Formula & System & Method & Remark & Core-level F 1s binding-energy shift (relative to F bonded to Si in gaseous SiMe3F) [eV] & Initial-state part of the F 1s shift (relative to F bonded to Si in gaseous SiMe3F) [eV] & Final-state (screening) part of the F 1s shift (relative to F bonded to Si in gaseous SiMe3F) [eV] \\
\hline
clean monoclinic HfO2(-111) surface & F atom (bonded to Hf of the surface) of reacted SiMe3F (split into C3H9Si (on O) and F (on Hf)), surface concentration Γ = 0.76 nm⁻² & r2SCAN ΔSCF on r2SCAN+rVV10 geometries & not checked against measurements; other products may be lower & -2.68 & -0.45 & -2.23 \\